First-principles data

compound & functional & remark & 0 K thermochemical threshold energy [eV] \\
\hline
process YCl$_2$(g) + e⁻ → YCl(g) + Cl⁺(g) + 2e⁻ & r2SCAN-D4//ωB97X-D3(BJ) & not checked against measurements & 18.41 \\